First-principles data

compound & system & method & remark & result \\
\hline
the aqueous cleavage of the Si-Si bond of SiH-Si under the dimer of a nine-atom cage cut from Si(100) and capped with H (a cluster model of silicon) by HF2⁻ & 3 further explicit waters, etchant at 1 mol/L, direct path with no adduct & ωB97M-V/C-PCM//B3LYP-D4 & this method missed its lab check & Gibbs free energy of association of the separated reactants into the reactant complex at 25 °C 36.8 kJ mol⁻¹; free energy of activation for step 1 (Si-Si bond rupture with Si-F bond formation) relative to the separate reactants at 25 °C 115.7 kJ mol⁻¹; Gibbs free energy of the intermediate (bond cleaved, new group on the central atom) relative to the separated reactants at 25 °C 91.6 kJ mol⁻¹; Gibbs free energy of TS2 (2 H transfers) relative to the separated reactants at 25 °C 110.9 kJ mol⁻¹; relative free energy of the product complex (PC) at 25 °C, with the sum of the isolated reactants set to zero -52.8 kJ mol⁻¹ \\
Si–C bond cleavage by HF in the low-k organosilicate cluster model Si(CH3)3-CH3 in aqueous solution & direct reaction in 1 M etchant without forming an adduct, 3 extra explicit solvent waters & LC-ωPBE-D3(BJ)/SMD//B3LYP-D4 & this method missed its lab check & Gibbs free energy of association of the separated reactants into the reactant complex at 25 °C 26.5 kJ mol⁻¹; Gibbs free energy of the first transition state (H transfer) relative to the separated reactants at 25 °C 160.2 kJ mol⁻¹; relative Gibbs energy of the intermediate (bond unbroken, 25 °C, separated reactants = 0) 150.4 kJ mol⁻¹; Gibbs energy of the second transition state relative to the separated reactants (Si-F forms and Si-C breaks, 25 °C) 160.5 kJ/mol; relative free energy of the product complex (PC) at 25 °C, with the sum of the isolated reactants set to zero -84.3 kJ mol⁻¹ \\